First-principles data

Calculations on Mo1 Ta4 V1 (space group Amm2) with r2SCAN yield a DOS near EF (about ±0.2 eV) of 1.192 states/eV per atom.
Calculations on MnCoZn2 (space group I4/mmm) (at 9 GPa) with HSE06 yield a DOS near EF (about ±0.2 eV) of 0.224 states/eV per atom, a near-EF spin polarization of 13.25 % and a max. atomic spin moment ms of 3.851 μ_B.
With r2SCAN+rVV10, we obtain for 6R-TaSe2 (space group R3m) (-1% biaxial strain in the (0001) plane) a DOS near EF (about ±0.2 eV) of 0.593 states/eV per atom, an energy difference ΔE with respect to the unstrained lattice of 2.815 meV/atom and a direction-averaged in-plane stress σip (positive for tension) of -2.050 GPa.
With HISS, we obtain for Co4 Ir1 Ta1 (space group F-43m) (-1.5% biaxial strain in the (001) plane) (remark: doubtful: the cells may be in different spin or electronic states, so their differences needn't come from the stated change) a DOS near EF (about ±0.2 eV) of 0.278 states/eV per atom, a near-EF spin polarization of -72.29 % and a max. atomic spin moment ms of 2.094 μ_B.
Calculations on Zr2CrIr2CuGa2 (space group P-4m2) with PBEsol yield a DOS near EF (about ±0.2 eV) of 0.485 states/eV per atom, a near-EF spin polarization of -37.55 % and a max. atomic spin moment ms of 1.731 μ_B.
Calculations on Fe5 Si4 W1 (space group P4/mmm) with PBEsol yield a DOS near EF (about ±0.2 eV) of 0.315 states/eV per atom, an arithmetic mean of the Voigt and Reuss shear moduli of 145.2 GPa, a VRH Young's modulus of 370.3 GPa, a single-crystal elastic constant C11 of 508.9 GPa, a single-crystal elastic constant C12 of 142.9 GPa and a single-crystal elastic constant C13 of 173.5 GPa.
Calculations on Co5 Cu3 (space group R-3m) (+2.25% biaxial strain in the (0001) plane) with PBEsol yield a DOS near EF (about ±0.2 eV) of 1.067 states/eV per atom, a near-EF spin polarization of -70.70 %, a max. atomic spin moment ms of 1.744 μ_B, an energy difference ΔE with respect to the unstrained lattice of 12.56 meV/atom and a direction-averaged in-plane stress σip (positive for tension) of 9.067 GPa.
With PBEsol, we obtain for Rh1 Ti1 (space group P4/mmm) (+2% biaxial strain in the (001) plane) a DOS near EF (about ±0.2 eV) of 1.297 states/eV per atom, an average electron speed at the Fermi level of 3.512 10⁵ m/s and a direction-averaged in-plane stress σip (positive for tension) of 2.358 GPa.